DFT results

compound  system  functional  remark  a_iso(⁶⁷Zn) [MHz]  axial component (A∥ − A_iso)/2 of the ⁶⁷Zn hyperfine tensor [MHz]
zinc(II) oxide (ZnO)  vacancy–Cu defect pair (VZn–CuZn), charge +1, spin 2, about C1 symmetry, nucleus: Zn with 4 O at 1.94 to 2.01 Å, 4.55 Å from the atom with the most spin  HSE  the ground state is unsure; sensitive to the k-mesh; the isotropic part lacks core polarization  -5.08  -0.49